Compound; Case; Functional; Remark; O K-edge absorption threshold (taken at a cross-section of 0.25 Mb) [eV]; E_centroid (O K-edge XAS, 528–548 eV) [eV]; Energy of the 1st of 2 peaks in the oxygen K-edge X-ray absorption spectrum [eV]; Energy of the 2nd of 2 maxima in the oxygen K-edge X-ray absorption spectrum [eV]
non-crystalline InGaZnO₄ formed by cooling at 270 kelvin per picosecond; "O atom (neighbours Ga at 1.92 Å (which has 4 O), Zn at 2.16 Å (4 O), In at 2.16 Å (6 O), In at 2.23 Å (5 O); 1.53 Å from the defect) at an O vacancy (charge +2; the missing O was bonded to 1 In and 2 Ga; nearest metals Ga at 2.0 Å, In at 2.1 Å, In at 2.8 Å, Ga at 3.0 Å and Ga at 3.1 Å), broadening = 1 eV, energy calibrated to expt. ZnO peak"; LAK with a full core hole on r2SCAN geometries; "such values missed their lab check; a learned potential made the glass"; 532.18; 537.99; 533.8; 537.5